Formula & System & Theory & Result \\
\hline
the second intermediate in the aqueous cleavage of the Si-F bond of Si(OH)F2-F by water (helped by HF) & 3 further explicit waters, etchant at 1 mol/L, associative path; at this point: adduct & B3LYP-D4/C-PCM & r(Si–F_leaving) 1.636 Å \\
gaseous SiF(NH3)⁺ & singlet, cation of: amminefluorosilicon & ωB97X-D3(BJ) & distance between Si and F 1.581 Å; distance between Si and N 2.008 Å; F–Si–N valence angle 90 degrees \\
gaseous SiF2(SMe)⁻ & singlet, anion of: difluoro(methanethiolato)silicon & ωB97X-D3(BJ) & center–ligand internuclear distance R(Si–F) 1.678 Å; distance between Si and S 2.264 Å; F–Si–F valence angle 96 degrees; F–Si–S valence angle 97 degrees \\
gaseous SiF2Cl⁺ & singlet, cation of: chlorodifluorosilyl radical & ωB97X-D3(BJ) & center–ligand internuclear distance R(Si–F) 1.531 Å; distance between Si and Cl 1.920 Å; Cl–Si–F valence angle 122 degrees; F–Si–F valence angle 116 degrees \\
product-side complex on the gas-phase ligand-exchange pathway from InF3 + Si2H6 to InHF2 + SiH3SiH2F & calculated as a singlet & ωB97X-D3(BJ) & Si-F internuclear distance for the bond formed in going from reactants to products 1.68 Å; Mayer bond order of the Si–F bond formed in the reaction 0.82 \\
the gas-phase silylation RuF5 + Si2H6 → Ru(SiH3)F4 + SiH3F & - & ωB97X-D3(BJ) & d(Si–F) of the new bond in the second product 1.61 Å; MBO(Si–F) for the new bond in the second product 1.06; q(Si) (Hirshfeld, second product) 0.43 e \\
encounter complex for gas-phase formation of Hf(N(CH3)2)F3 and SiH3F from HfF4 and SiH3N(CH3)2 by ligand exchange & calculated as a singlet & ωB97X-D3(BJ) & Si-F internuclear distance for the bond formed in going from reactants to products 2.94 Å; Mayer bond order of the Si–F bond formed in the reaction 0.03 \\
transition state for gas-phase ligand exchange between SiF4 and SiH3N(CH3)2 to give SiF3N(CH3)2 and SiH3F & on the singlet surface & ωB97X-D3(BJ) & r(Si–F) for the bond being formed 1.79 Å; Mayer bond index for the forming Si-F bond 0.66 \\